Computed values

gallium(III) nitride, Fe_Ga–N_i pair, charge +2, spin 2, about C1 symmetry, nucleus: Ga with 4 N at 1.93 to 1.97 Å, 3.19 Å from the atom with the most spin by HSE06 (remark: may be spin-contaminated) → quadrupole coupling eQVzz/h of ⁶⁹Ga 8.34 MHz, field-gradient asymmetry η 0.84, net spin on the atom (in its Voronoi cell) 0.009 electrons, net s spin on the atom (in its PAW sphere) 0.002 electrons, net p spin on the atom (in its PAW sphere) 0.005 electrons, net d spin on the atom (in its PAW sphere) 0.003 electrons
β-gallium(III) oxide, Li_Ga, charge +1, spin 3/2, on the Ga site with 4 O at a mean 1.84 Å, about Cs symmetry, nucleus: Ga with 4 O at 1.83 to 1.86 Å, 5.33 Å from the atom with the most spin by DD-PBE0 on HSE06 geometries (remark: the ground state is unsure) → quadrupole coupling eQVzz/h of ⁶⁹Ga -16.8 MHz, net spin on the atom (in its Voronoi cell) -0.004 electrons